r²SCAN+rVV10 gives K2RuONBr5 in Pnma a bulk modulus of 18 GPa.
r²SCAN predicts that ThMnAl in Imma has a bulk modulus of 73 GPa.
r²SCAN gives Co6GeB2 in Immm a bulk modulus of 225 GPa.
r²SCAN+rVV10 predicts that CdZnPb2As4 in I-4 has a bulk modulus of 55 GPa.
r²SCAN gives Cu3In in P63/mmc a bulk modulus of 124 GPa.
r²SCAN predicts that VRhP in Pnma has a bulk modulus of 202 GPa.
r²SCAN predicts that Li3Mn(IO3)6 in P-1 has a bulk modulus of 32 GPa.
r²SCAN gives TiNbBe4 in F-43m a bulk modulus of 140 GPa.
r²SCAN gives MnFeAl4 in P4/mmm a bulk modulus of 116 GPa.
r²SCAN+rVV10 gives Ga2Se5 in C2/m a bulk modulus of 24 GPa.
r²SCAN+U predicts that trirutile Cr2TeO6 has a bulk modulus of 222 GPa.
r²SCAN gives ZrWN2 in Pnma a bulk modulus of 302 GPa.
r²SCAN+U gives Ba7PbCu24O32 in Fmmm a bulk modulus of 89 GPa.
r²SCAN gives Na3Cu2H6 in I4/mmm a bulk modulus of 46 GPa.
r²SCAN gives Cu7Be in Fm-3m a bulk modulus of 162 GPa.
r²SCAN+rVV10 predicts that ZrIn3 in I4/mmm has a bulk modulus of 89 GPa.